Calculated properties

LDA run on In2CS [I-42d], +4.5% uniaxial strain along [110] finished: CBM effective mass = 0.07 m_e